Calculated properties

compound	space group	functional	remark	result
P63/mcm Hf5Ge3(10-10) on F-43m ZnS(110)	-	r²SCAN+rVV10	-	minimum atom–atom distance between film and substrate 2.51 Å; interfacial dipole -0.164 eV
TiAl in contact with InGaAs₂(110)	-	r²SCAN with HSE06 band edges	this method failed a lab check: a barrier's change between two contacts on one III–V crystal; this method failed a lab check: a barrier's change between two nitrides or other such compounds on Si or Ge	n-SBH -0.101 eV; p-SBH 0.620 eV
Fe₈Co₇B₂	P4/mbm, no. 127	r2SCAN meta-GGA	-	atomic volume 10.8 Å3/atom
cubic ZnS(110)/post-perovskite CaPtO₃(110) interface	-	r²SCAN+rVV10	-	ideal work of separation 1.62 J/m²; minimum atom–atom distance between film and substrate 1.97 Å; interfacial dipole -0.287 eV